Compound; Symmetry; System; Functional; Remark; Result
Pd4Pt5Ru; P4/mmm, No. 123; (110) face, slab thickness = 5.8 Å; r2SCAN meta-GGA; -; "mean distance to the nearest neighbour 2.692 Å; distance between the film's outermost nuclei 4.009 Å; shortest distance between two atoms 2.632 Å"
Zn5Au; P2_1/m, No. 11; (010) face, slab thickness = 4.0 Å; r2SCAN meta-GGA; -; "mean distance to the nearest neighbour 2.631 Å; distance between the film's outermost nuclei 2.624 Å; shortest distance between two atoms 2.624 Å"
In4NiPt2; R-3m, No. 166; (10-11) face, slab thickness = 3.6 Å; r2SCAN meta-GGA; -; "mean distance to the nearest neighbour 2.642 Å; distance between the film's outermost nuclei 2.011 Å; shortest distance between two atoms 2.595 Å"
InB4Sb5; Imm2, No. 44; (100) face, slab thickness = 5.6 Å; r2SCAN meta-GGA; -; "mean distance to the nearest neighbour 2.159 Å; distance between the film's outermost nuclei 4.408 Å; shortest distance between two atoms 1.675 Å"
Sn2AuCu2Ag; Cmcm, No. 63; (010) face, slab thickness = 12.6 Å; r2SCAN meta-GGA; -; "mean distance to the nearest neighbour 2.685 Å; distance between the film's outermost nuclei 10.20 Å; shortest distance between two atoms 2.602 Å"
Rh2V; Pnma, No. 62; (001) face, slab thickness = 15.3 Å; r2SCAN meta-GGA; -; "mean distance to the nearest neighbour 2.435 Å; distance between the film's outermost nuclei 13.94 Å; shortest distance between two atoms 2.282 Å"
Sn2InAu8; C2/m, No. 12; (001) face, slab thickness = 6.4 Å; DFT (PBEsol); -; "mean distance to the nearest neighbour 2.771 Å; distance between the film's outermost nuclei 5.230 Å; shortest distance between two atoms 2.696 Å"
NiPd2F8; C2/m, No. 12; (100) face, slab thickness = 8.9 Å; r2SCAN meta-GGA; not the ground state; "mean distance to the nearest neighbour 1.923 Å; distance between the film's outermost nuclei 6.892 Å; shortest distance between two atoms 1.733 Å"
Ta5Mo4; I4/mmm; (110) surface, 20.4 Å film; r2SCAN meta-GGA; -; "mean distance to the nearest neighbour 2.740 Å; distance between the film's outermost nuclei 18.16 Å; shortest distance between two atoms 2.712 Å"
AlGa4Ni5; P4/mmm, No. 123; (101) face, slab thickness = 8.5 Å; r2SCAN meta-GGA; -; "mean distance to the nearest neighbour 2.420 Å; distance between the film's outermost nuclei 7.753 Å; shortest distance between two atoms 2.353 Å"
MgVO3; Cmcm; (110) surface, 4.7 Å film; HSE06 hybrid DFT; -; "mean distance to the nearest neighbour 1.729 Å; distance between the film's outermost nuclei 3.314 Å; shortest distance between two atoms 1.668 Å"
WMoTe4; Cmm2; sheet, 3 layers; r2SCAN+rVV10; -; "mean distance to the nearest neighbour 2.720 Å; height between the outermost atoms 18.13 Å; mean spacing of the layers 7.267 Å"